First-principles data

## Ga4Al2P3As3 (P-4m2), uniaxial strain ∥ [100]: +1.5%
GGA-PBEsol results
remark: doubtful
static dielectric constant: 13.1